Compound; Symmetry; System; Functional; Energy of substitution [eV]
Ga5Al3N5P3; P3m1, #156; substitutional Ge impurity at the Ga site (Ge_Ga) (site 4 of 5), 1 out of 15; HSE; 1.6